crystal & space group & system & functional & remark & result \\
\hline
CaMn$_{5}$S$_{6}$(100) surface & C2/m & 16.6 Å thin film & DFT (PBE) & not the ground state & DOS within ~0.2 eV of E$_{F}$ 0.426 states/eV per atom; spin polarization around the Fermi energy 5.56 %; max. atomic spin moment m$_{s}$ 4.189 Bohr magnetons \\
AlB2-type MgB2 & P6/mmm & (11-20) surface, 4.6 Å film & PBE+D3(BJ) & - & DOS within ~0.2 eV of E$_{F}$ 0.462 states/eV per atom \\
PtTe & R-3m & (11-20) surface, 5.9 Å film & DFT (PBE) & - & DOS within ~0.2 eV of E$_{F}$ 0.613 states/eV per atom \\
antifluorite diberyllium boride(111) surface & Fm$\bar{3}$m & 13.2 Å thin film & RPBE & - & DOS within ~0.2 eV of E$_{F}$ 0.383 states/eV per atom \\
CaNi2Ge2 & I4/mmm & - & DFT (PBEsol) & - & DOS within ~0.2 eV of E$_{F}$ 0.612 states/eV per atom \\
LiFeP & P4/nmm & (100) surface, 9.1 Å film & r2SCAN+rVV10 & doubtful & DOS within ~0.2 eV of E$_{F}$ 0.545 states/eV per atom \\
TiNbCN(11$\bar{2}$0) surface & R3m & 7.7 Å thin film & DFT (PBEsol) & - & DOS within ~0.2 eV of E$_{F}$ 0.438 states/eV per atom \\
PdPtGe$_{2}$(100) surface & Pmn2$_{1}$ & 5.5 Å thin film & DFT (PBE) & - & DOS within ~0.2 eV of E$_{F}$ 0.472 states/eV per atom \\
B2 cobalt aluminide(110) surface & Pm$\bar{3}$m & 10.0 Å thin film & LDA (VWN) & - & DOS within ~0.2 eV of E$_{F}$ 0.595 states/eV per atom \\
Ga$_{2}$NP & P3m1 & - & DFT (PBEsol) & - & DOS within ~0.2 eV of E$_{F}$ 0.083 states/eV per atom \\
Zr4PtZn & C2/m & (100) surface, 5.4 Å film & DFT (PBE) & doubtful: the cell's symmetry or starting geometry may have kept it from a lower structure & DOS within ~0.2 eV of E$_{F}$ 1.357 states/eV per atom \\
B1 scandium nitride(110) surface & - & 11.1 Å thin film & DFT (PBEsol) & - & DOS within ~0.2 eV of E$_{F}$ 0.069 states/eV per atom \\